| Compound | Space group | System | Theory | Volume [Å³/atom] |
|---|---|---|---|---|
| GaAlO3 | R3c | +0.8% uniaxial strain along [0001] | PBEsol | 9.2 |